Within TM, the Al<sub>In</sub> defect (site 1 of 2) in indium tin sulfide In<sub>2</sub>SnS<sub>5</sub> (P1, #1) (sublattice concentration 1/8) (remark: doubtful: it includes the strain energy of another functional's geometry) is found to have a substitutional energy of -1.19 eV.